At the r2SCAN+rVV10 level, the etch step (*N)3SiF + CHF3(g) → (*N)2SiF2 + *N(CHF2) (CHF3 breaking the Si-N back bond) on a-Si3N4 with coverages of 4.3 nm⁻² for F and 4.3 nm⁻² for NH (Si site, starting coordination 1 F (1.58 Å) + 3 N (1.73, 1.77, 1.80 Å), rupture of the 1.73 Å bond, lateral cell area 1.16 nm²) (remark: one patch of a glass that a learned potential made; one site of one small amorphous model; the surface is metastable, as it has a lower form) shows a zero-point correction to the activation barrier (from the adsorbed state) of -0.07 eV, a zero-point correction to the transition-state energy (relative to the separated reactants) of -0.06 eV and a zero-point correction to the adsorption energy before reaction of 0.01 eV. At the ωB97M-V//ωB97X-D3(BJ) level, the gas-phase addition Ta((CH3)3CN)(N(CH3)2)3 + BH3 → TaH(BH2NC(CH3)3)(N(CH3)2)3 shows a Eckart tunneling factor at the highest transition state (100 °C) of 1, a Eckart tunneling factor at the highest transition state (200 °C) of 1, a Eckart tunneling factor at the highest transition state (300 °C) of 1 and a Eckart tunneling factor at the highest transition state (400 °C) of 1. According to HSE06 (partly with r2SCAN force constants) + T-matrix and Boltzmann transport, Si on Sb's site in zinc-blende GaSb in F-43m (charge -1, no free-carrier scattering, 1e20 defects/cm³) (remark: the same calculation in r2SCAN missed its lab check on dopants that give free carriers; the defect's scattering is probably a little low) has a lattice thermal conductivity at 300 K (free paths limited by boundaries to 20 nm) of 4.07 W/(m K), a lattice thermal conductivity at 300 K (free paths limited by boundaries to 100 nm) of 8.92 W/(m K) and a lattice thermal conductivity at 300 K (free paths limited by boundaries to 1000 nm) of 18.6 W/(m K). According to B2GP-PLYP-D3(BJ)//ωB97X-D3(BJ), gaseous V(NH2)4 (name: tetraamidovanadium) (remark: not checked against measurements) has a vertical ionization energy of 6.98 eV, an adiabatic ionization energy of 6.36 eV, an adiabatic electron affinity of 0.42 eV and an anion vertical detachment energy of 1.00 eV.